| Formula | Space group | System | Functional | Remark | Result |
|---|---|---|---|---|---|
| rhombohedral BaCa₂SeO₆ | R3̄ | biaxially strained by -2% in the (0001) plane | PBE0 | - | lowest zone-centre optic mode frequency (negative when imaginary) 95.79 cm^-1 |
| triclinic PdNiCuIn | P1̄ | - | HSE06 | doubtful: the average over energy may be far from the value at the Fermi level itself, and can even change the other way | density of states N(E) averaged over approximately EF ± 0.4 eV 0.247 states/eV per atom |
| trigonal ordered GaTe₀.₇₅Se₀.₂₅ | P3m1 | - | LDA | - | formation energy -0.35 eV per atom |
| trigonal HfMoTiN₃ | P3̄m1 | - | PET-OMAD-S (machine-learned potential) | - | formation energy -1.38 eV per atom |
| orthorhombic GaInNAs | Pmn2₁ | - | r2SCAN | - | cell volume per atom 18.7 A^3/atom |
| trigonal Sn₂As₂Te₅ | P3̄m1 | biaxially strained by +1% in the (0001) plane | rVV10 | - | cell volume per atom 31.6 A^3/atom |
| hexagonal ordered W₀.₂₅Mo₀.₇₅Se₂ | P6̄m2 | under uniaxial strain of -1.5% in the [112̄0] direction | PET-OMAD-S+D3(BJ) (machine-learned potential) | - | lowest zone-centre optic mode frequency (negative when imaginary) 21.21 cm^-1 |
| Lu2BiAsO8 | C2 | on the lattice of Lu2BiSbO8 | HSE06 | - | theoretical Eg^dir 2.895 eV |